First-principles data

crystal & method & remark & segregation energy relative to the same defect in bulk Al$_{3}$Sc (negative = favourable) [eV] \\
\hline
diffusion of the pair of substitutional Pd and a vacancy on Al sites along the Σ5 (210)[001] symmetric tilt grain boundary in L12 Al3Sc & RPBE & not checked against measurements & -1.54 \\